First-principles data

Q: What does r²SCAN give for Ti2NbV2B6 (space group Cmmm)?
A: The titanium 3d occupation number per atom is 2.9, the centre of gravity of the occupied Ti 3d states with respect to the Fermi energy is -2.27 eV, the niobium 4d occupation number per atom is 4.1, the centre of gravity of the occupied Nb 4d states with respect to the Fermi energy is -4.15 eV, the vanadium 3d occupation number per atom is 3.9 and the centre of gravity of the occupied V 3d states with respect to the Fermi energy is -1.96 eV.

Task: estimate the r²SCAN result for CaPt2SnSb (space group P21/m).
Answer: antimony 5s occupation number per atom 1.7, centre of gravity of the occupied Sb 5s states with respect to the Fermi energy -10.25 eV, antimony 5p occupation number per atom 3.7 and centre of gravity of the occupied Sb 5p states with respect to the Fermi energy -4.08 eV

Q: What does r²SCAN give for PrNiSb2 (space group P4/nmm)?
A: The praseodymium 5d occupation number per atom is 2.3, the centre of gravity of the occupied Pr 5d states with respect to the Fermi energy is -2.56 eV, the nickel 3d occupation number per atom is 9.0, the centre of gravity of the occupied Ni 3d states with respect to the Fermi energy is -1.73 eV, the antimony 5s occupation number per atom is 1.6 and the centre of gravity of the occupied Sb 5s states with respect to the Fermi energy is -9.63 eV.

Task: estimate the r²SCAN result for LaCu2Zn4 (space group I4/mmm).
Answer: lanthanum 5d occupation number per atom 3.3, centre of gravity of the occupied La 5d states with respect to the Fermi energy -2.77 eV, lanthanum 4f occupation number per atom 0.2, centre of gravity of the occupied La 4f states with respect to the Fermi energy -1.69 eV, copper 3d occupation number per atom 9.8 and centre of gravity of the occupied Cu 3d states with respect to the Fermi energy -3.00 eV

Task: estimate the r2SCAN+rVV10 result for C8H8Br2F2 (space group P21/c).
Answer: carbon 2p occupation number per atom 2.7, carbon 2p band centre (filled states only, valence band top at zero) -4.13 eV, hydrogen 1s occupation number per atom 0.7, hydrogen 1s band centre (filled states only, valence band top at zero) -4.64 eV, bromine 4p occupation number per atom 5.1 and bromine 4p band centre (filled states only, valence band top at zero) -1.63 eV

Task: estimate the r2SCAN+U result for Ac3FeGa2O9 (space group P-3m1).
Answer: actinium 6d occupation number per atom 1.0, actinium 6d band centre (filled states only, valence band top at zero) -3.09 eV, actinium 5f occupation number per atom 0.4, actinium 5f band centre (filled states only, valence band top at zero) -2.82 eV, oxygen 2p occupation number per atom 4.9 and oxygen 2p band centre (filled states only, valence band top at zero) -2.61 eV

Task: estimate the r²SCAN result for La2Au7Zn12 (space group P-3).
Answer: zinc 3d occupation number per atom 10 and centre of gravity of the occupied Zn 3d states with respect to the Fermi energy -7.52 eV

Q: What does r²SCAN give for Zr2Ti4Co3C3 (space group C2/c)?
A: The zirconium 4d occupation number per atom is 3.0, the centre of gravity of the occupied Zr 4d states with respect to the Fermi energy is -2.65 eV, the titanium 3d occupation number per atom is 2.9, the centre of gravity of the occupied Ti 3d states with respect to the Fermi energy is -2.51 eV, the cobalt 3d occupation number per atom is 7.8 and the centre of gravity of the occupied Co 3d states with respect to the Fermi energy is -2.35 eV.

Task: estimate the r2SCAN+rVV10 result for Y6SiP2Te3 (space group C2/m).
Answer: yttrium 4d occupation number per atom 2.0, silicon 3p occupation number per atom 3.3, centre of gravity of the occupied Si 3p states with respect to the Fermi energy -1.85 eV, phosphorus 3p occupation number per atom 4.0, centre of gravity of the occupied P 3p states with respect to the Fermi energy -3.28 eV and tellurium 5s occupation number per atom 1.6

Q: What does r²SCAN give for RbCN5O3 (space group P21/c)?
A: The rubidium 4p occupation number per atom is 6.0, the rubidium 4p band centre (filled states only, valence band top at zero) is -9.38 eV, the carbon 2p occupation number per atom is 2.1, the carbon 2p band centre (filled states only, valence band top at zero) is -6.50 eV, the nitrogen 2p occupation number per atom is 2.8 and the nitrogen 2p band centre (filled states only, valence band top at zero) is -5.65 eV.

Q: What does r²SCAN give for AgV2S4 (space group C2/m)?
A: The silver 4d occupation number per atom is 9.8, the centre of gravity of the occupied Ag 4d states with respect to the Fermi energy is -3.83 eV, the vanadium 3d occupation number per atom is 3.7, the centre of gravity of the occupied V 3d states with respect to the Fermi energy is -2.54 eV, the sulfur 3p occupation number per atom is 4.6 and the centre of gravity of the occupied S 3p states with respect to the Fermi energy is -3.62 eV.

Q: What does r²SCAN give for ScNiPdAl (space group F-43m)?
A: The aluminum 3p occupation number per atom is 2.5 and the centre of gravity of the occupied Al 3p states with respect to the Fermi energy is -3.11 eV.

Task: estimate the r²SCAN result for MgIn2O4 (space group P4122).
Answer: indium 5s occupation number per atom 0.6, indium 5s band centre (filled states only, valence band top at zero) -4.38 eV, indium 5p occupation number per atom 0.7, indium 5p band centre (filled states only, valence band top at zero) -2.64 eV, oxygen 2p occupation number per atom 5.1 and oxygen 2p band centre (filled states only, valence band top at zero) -1.72 eV

Q: What does r²SCAN give for Sc5As2Se (space group Pnma)?
A: The selenium 4p occupation number per atom is 4.6 and the centre of gravity of the occupied Se 4p states with respect to the Fermi energy is -5.54 eV.

Q: What does r2SCAN+rVV10 give for C12H14N4O4 (space group Fdd2)?
A: The nitrogen 2p occupation number per atom is 3.6 and the nitrogen 2p band centre (filled states only, valence band top at zero) is -4.56 eV.

Task: estimate the r2SCAN+rVV10 result for Sr2Mg3Bi4 (space group Cmce).
Answer: bismuth 6s occupation number per atom 1.9, centre of gravity of the occupied Bi 6s states with respect to the Fermi energy -10.56 eV, bismuth 6p occupation number per atom 4.5 and centre of gravity of the occupied Bi 6p states with respect to the Fermi energy -2.06 eV

Task: estimate the r²SCAN result for AgZnGa5 (space group C2/c).
Answer: gallium 4p occupation number per atom 2.1 and centre of gravity of the occupied Ga 4p states with respect to the Fermi energy -3.88 eV

Task: estimate the r²SCAN result for Sr2ZnSbO6 (space group P21/c).
Answer: zinc 3d occupation number per atom 9.9, centre of gravity of the occupied Zn 3d states with respect to the Fermi energy -4.50 eV, antimony 5s occupation number per atom 0.6, centre of gravity of the occupied Sb 5s states with respect to the Fermi energy -7.71 eV, antimony 5p occupation number per atom 1.0 and centre of gravity of the occupied Sb 5p states with respect to the Fermi energy -4.25 eV

Q: What does r²SCAN give for GeNb2O6 (space group C2/c)?
A: The germanium 4s occupation number per atom is 1.6, the germanium 4s band centre (filled states only, valence band top at zero) is -4.26 eV, the germanium 4p occupation number per atom is 1.1, the germanium 4p band centre (filled states only, valence band top at zero) is -3.23 eV, the niobium 4d occupation number per atom is 2.5 and the niobium 4d band centre (filled states only, valence band top at zero) is -4.72 eV.

Task: estimate the r2SCAN+rVV10 result for Na3LaHo2Te6 (space group C2/m).
Answer: lanthanum 5d occupation number per atom 1.9, lanthanum 4f occupation number per atom 0.2, lanthanum 4f band centre (filled states only, valence band top at zero) -1.01 eV, holmium 5d occupation number per atom 1.8, tellurium 5s occupation number per atom 1.7 and tellurium 5s band centre (filled states only, valence band top at zero) -10.11 eV

Task: estimate the r2SCAN+rVV10 result for C6H12FeN8O8 (space group P-1).
Answer: nitrogen 2p occupation number per atom 2.9, nitrogen 2p band centre (filled states only, valence band top at zero) -6.00 eV, hydrogen 1s occupation number per atom 0.4 and hydrogen 1s band centre (filled states only, valence band top at zero) -7.97 eV

Task: estimate the r2SCAN+rVV10 result for YHBr3 (space group P2/c).
Answer: yttrium 4d occupation number per atom 1.6, hydrogen 1s occupation number per atom 1.0, hydrogen 1s band centre (filled states only, valence band top at zero) -3.96 eV, bromine 4p occupation number per atom 5.4 and bromine 4p band centre (filled states only, valence band top at zero) -1.22 eV

Q: What does r2SCAN+rVV10 give for InGaSn2S5 (space group Cmc21)?
A: The indium 5s occupation number per atom is 0.9, the indium 5s band centre (filled states only, valence band top at zero) is -6.81 eV, the indium 5p occupation number per atom is 1.5, the gallium 4s occupation number per atom is 1.0, the gallium 4s band centre (filled states only, valence band top at zero) is -8.34 eV and the gallium 4p occupation number per atom is 1.7.

Q: What does r²SCAN give for Ti2BiAs (space group P63/mmc)?
A: The arsenic 4s occupation number per atom is 1.6, the centre of gravity of the occupied As 4s states with respect to the Fermi energy is -11.84 eV, the arsenic 4p occupation number per atom is 3.9 and the centre of gravity of the occupied As 4p states with respect to the Fermi energy is -3.94 eV.

Task: estimate the r²SCAN result for ZnSbF6 (space group R-3).
Answer: zinc 3d occupation number per atom 9.9, centre of gravity of the occupied Zn 3d states with respect to the Fermi energy -5.99 eV, antimony 5s occupation number per atom 1.3, centre of gravity of the occupied Sb 5s states with respect to the Fermi energy -7.33 eV, antimony 5p occupation number per atom 0.9 and centre of gravity of the occupied Sb 5p states with respect to the Fermi energy -7.65 eV

Task: estimate the r²SCAN result for Cr2NiRh2 (space group C2/m).
Answer: chromium 3d occupation number per atom 4.9, centre of gravity of the occupied Cr 3d states with respect to the Fermi energy -2.20 eV, nickel 3d occupation number per atom 8.8, centre of gravity of the occupied Ni 3d states with respect to the Fermi energy -1.90 eV, rhodium 4d occupation number per atom 8.3 and centre of gravity of the occupied Rh 4d states with respect to the Fermi energy -3.11 eV

Task: estimate the r2SCAN+rVV10 result for C14H14B2CuN2O8S4 (space group P-1).
Answer: nitrogen 2p occupation number per atom 2.9, nitrogen 2p band centre (filled states only, valence band top at zero) -7.58 eV, hydrogen 1s occupation number per atom 0.5, hydrogen 1s band centre (filled states only, valence band top at zero) -7.79 eV, copper 3d occupation number per atom 9.5 and copper 3d band centre (filled states only, valence band top at zero) -2.95 eV

Q: What does r2SCAN+rVV10 give for K7Fe4Te8 (space group Cc)?
A: The potassium 3p occupation number per atom is 6.0, the potassium 3p band centre (filled states only, valence band top at zero) is -14.18 eV, the iron 3d occupation number per atom is 6.6, the iron 3d band centre (filled states only, valence band top at zero) is -3.17 eV, the tellurium 5s occupation number per atom is 1.8 and the tellurium 5s band centre (filled states only, valence band top at zero) is -10.53 eV.

Task: estimate the r²SCAN result for YCu2In5 (space group Immm).
Answer: indium 5p occupation number per atom 2.2 and centre of gravity of the occupied In 5p states with respect to the Fermi energy -3.85 eV

Task: estimate the r²SCAN result for Ni12Al3Sn (space group P4/mmm).
Answer: nickel 3d occupation number per atom 8.9, centre of gravity of the occupied Ni 3d states with respect to the Fermi energy -2.00 eV, aluminum 3p occupation number per atom 2.4, centre of gravity of the occupied Al 3p states with respect to the Fermi energy -4.33 eV, tin 5s occupation number per atom 1.5 and centre of gravity of the occupied Sn 5s states with respect to the Fermi energy -8.57 eV

Task: estimate the r²SCAN result for Nb8RhSi2Sb4 (space group I-42m).
Answer: niobium 4d occupation number per atom 4.4, centre of gravity of the occupied Nb 4d states with respect to the Fermi energy -2.67 eV, rhodium 4d occupation number per atom 8.5, centre of gravity of the occupied Rh 4d states with respect to the Fermi energy -2.65 eV, silicon 3p occupation number per atom 2.7 and centre of gravity of the occupied Si 3p states with respect to the Fermi energy -4.50 eV

Q: What does r²SCAN give for Y2Rh2Ir3B4 (space group Fmmm)?
A: The yttrium 4d occupation number per atom is 1.9, the centre of gravity of the occupied Y 4d states with respect to the Fermi energy is -3.38 eV, the rhodium 4d occupation number per atom is 8.2, the centre of gravity of the occupied Rh 4d states with respect to the Fermi energy is -3.46 eV, the iridium 5d occupation number per atom is 7.8 and the centre of gravity of the occupied Ir 5d states with respect to the Fermi energy is -4.38 eV.